r2SCAN+U gives CuMgMn3O8 (#12) an average Bader volume per Cu atom of 8.9 Å³, an average Bader volume per Mg atom of 4.8 Å³, an average Bader volume per Mn atom of 6.7 Å³ and an average Bader volume per O atom of 13.6 Å³. r2SCAN predicts that LaRh3PtB (#191) has an average Bader volume per La atom of 19.6 Å³, an average Bader volume per Rh atom of 16.3 Å³, an average Bader volume per Pt atom of 19.7 Å³ and an average Bader volume per B atom of 7.0 Å³. r2SCAN predicts that CaPtP (#187) has an average Bader volume per Ca atom of 13.2 Å³, an average Bader volume per Pt atom of 25.6 Å³ and an average Bader volume per P atom of 21.0 Å³. r2SCAN gives BaAgIn2Ge (#44) an average Bader volume per Ba atom of 28.0 Å³, an average Bader volume per Ag atom of 24.5 Å³, an average Bader volume per In atom of 26.2 Å³ and an average Bader volume per Ge atom of 26.8 Å³. r2SCAN predicts that Ca2Cu4GeSi3 (#115) has an average Bader volume per Ca atom of 13.0 Å³, an average Bader volume per Cu atom of 15.5 Å³, an average Bader volume per Ge atom of 18.8 Å³ and an average Bader volume per Si atom of 18.8 Å³. r2SCAN gives Pd6Cu2Zn (#69) an average Bader volume per Pd atom of 15.5 Å³, an average Bader volume per Cu atom of 10.9 Å³ and an average Bader volume per Zn atom of 10.6 Å³. r2SCAN gives Cr2Fe3Ge2 (#160) an average Bader volume per Cr atom of 11.6 Å³, an average Bader volume per Fe atom of 11.9 Å³ and an average Bader volume per Ge atom of 17.3 Å³. r2SCAN predicts that Ba8Fe3N8 (#12) has an average Bader volume per Ba atom of 27.4 Å³, an average Bader volume per Fe atom of 19.4 Å³ and an average Bader volume per N atom of 18.0 Å³.